First-principles data

Crystal  Space group  Case  Functional  Remark  Result
I2 on the Si-terminated (10-12) surface of TaSi2  -  -  detailed balance with unit sticking on optB88-vdW//rev-vdW-DF2  the same calculation in rev-vdW-DF2 missed its lab check on binding energies  log10 of the desorption rate constant in s⁻¹ (200 °C) 7.7; log10 of the desorption rate constant in s⁻¹ (300 °C) 9.0; log10 of the desorption rate constant in s⁻¹ (400 °C) 9.8
gaseous TeMe(SiH3)  -  name: methyl(silyl)tellurium  ωB97M-V//ωB97X-D3(BJ)  -  Te 5p share of the extra electron's orbital in the fragmented anion 88 %; C 2p share of the extra electron's orbital in the fragmented anion 6 %; root-mean-square radius of the extra electron's orbital in the fragmented anion 2.0 Å
bare Cu(111)  -  surface Cu atom (bonded to 9 Cu, and to Cl of the adsorbate; 0.1 Å above the adsorbate-free surface's top heavy atom; one of 3 alike) beside the adsorbed product of the step HfCl4 → HfCl3* + Cl*, coverage 1.14 per nm²  r2SCAN+rVV10  the product may have lower forms  shortest bond length Cu-Cu 2.48 Å; longest bond length Cu-Cu 2.61 Å; bond length Cu-Cl (to the adsorbate) 2.36 Å
wurtzite AlN  P63mc  Ca on Al's site, in its lowest form at each charge  HSE06  not checked against measurements  change in formation energy at a hydrostatic volume change of -1.5% (charge -1, Fermi level at the valence band top) 253 meV; change in formation energy at a hydrostatic volume change of +1.5% (charge -1, Fermi level at the valence band top) -249 meV; change in formation energy at -2% biaxial strain in the (001) plane (charge -1, Fermi level at the valence band top) 745 meV; change in formation energy at +2% biaxial strain in the (001) plane (charge -1, Fermi level at the valence band top) -789 meV; change in formation energy at -1% strain under uniaxial stress along [100] in the most favourable orientation (charge -1, Fermi level at the valence band top) 138 meV; change in formation energy at +1% strain under uniaxial stress along [100] in the most favourable orientation (charge -1, Fermi level at the valence band top) -143 meV
amorphous InGaZnO4  -  Zn atom (with a share of the trapped electrons; neighbours O at 1.92 and 1.95 Å; nearest metal Ga at 2.40 Å; 4.44 Å from the defect) at an O vacancy holding one H (charge -1; as H on metal; the missing O was bonded to 2 Ga and 2 Zn; nearest metals Zn at 2.0 Å, Ga at 2.0 Å, Zn at 2.0 Å, Ga at 2.4 Å and Zn at 3.3 Å)  HSE06 on r2SCAN geometries  such values missed their lab check; a learned potential made the glass; metals trap two of the electrons, and in HSE06 such forms are almost never as stable as charge +1  quadrupole coupling C_Q of ⁶⁷Zn 49.0 MHz; field-gradient asymmetry η 0.27
diamond-cubic Ge  Fd-3m  interstitial Li, with the pure elements as reservoirs  HSE06  an unsure finite-size correction; a lower state may be missing; not checked against measurements  formation energy with Fermi level in mid gap 0.03 eV; most stable charge with Fermi level in mid gap 1 e; formation energy with Fermi level at valence band top (charge +1) -0.35 eV
Si3N4/Al0.25Ga0.75N stack with interfaces on the polar Al0.25Ga0.75N faces  -  N atom (bonded to 1 Si at 1.84 Å, 1 Al at 1.91 Å and 2 Ga at 1.98 to 2.06 Å; 5.1 Å from the defect's centre; 0.7 Å into the Al0.25Ga0.75N from the interface at the N face (000-1) of Al0.25Ga0.75N) at an N vacancy (charge +2; spin moment 1 μB; 1.8 Å into the amorphous Si3N4 from the interface at the N face (000-1) of Al0.25Ga0.75N) in a stack  r2SCAN ΔSCF on HSE06 geometries  atoms' shifts narrowly missed their lab check; one small model of the interface; the mean of any spin-split line; not converged with the cell's size  core-level N 1s binding-energy shift (relative to the same atom without the defect) 2.37 eV
HCl-induced splitting of SiF3-OSiH3 (SiO2 model cluster) at its Si–O bond under aqueous conditions  -  associative route in 1 M pre-associated etchant with 3 extra explicit solvent waters  PBE0-D3(BJ)/SMD//B3LYP-D4  this method missed its lab check  Gibbs energy barrier at 25 °C (largest rise from the reactants or any minimum reached first) 83.8 kJ/mol; log10 of the Eyring rate per bond in s⁻¹ (25 °C, 1 mol/L of preassociated etchant) -1.9
boundary of a (20-25) twin in WC (structure type WC)  -  -  RPBE  not checked against measurements; a lower structure may exist  grain boundary energy 2.672 J/m²
aqueous reaction HCl + [Si(OH)3(OIn(OH)3)]⁻ → Si(OH)4 + [InCl(OH)3]⁻  -  undissociated species, c = 1 mol/L, pure H2O as implicit solvent only  r2SCAN-D4/SMD//B3LYP-D4  checked against only a few measurements  Gibbs energy of reaction at 25 °C -74.8 kJ/mol
gaseous P(CF3)3  -  name: tris(trifluoromethyl)phosphine  r2SCAN-D4//ωB97X-D3(BJ)  not checked against measurements  adiabatic ionization energy 10.33 eV; adiabatic electron affinity 0.83 eV; anion vertical detachment energy 2.85 eV
single gas-phase pair of neutral Zn and As atoms  -  classical trajectories on the repulsive branch of the lowest potential curve found, at the stated c.m. energy  scalar-relativistic MP2  not checked against measurements  momentum-transfer cross section (at 100 eV) 3.65 Å²; momentum-transfer cross section (at 300 eV) 2.33 Å²